Calculated properties

## Al1 Fe1 Si1 (I4mm)
r2SCAN results
remark: the magnetic order is undecided
magnetic moment: 0.00 μ_B/atom

## Cs2 P2 Sn1 (Ibam)
r2SCAN+rVV10 results
magnetic moment: 0.00 μ_B/atom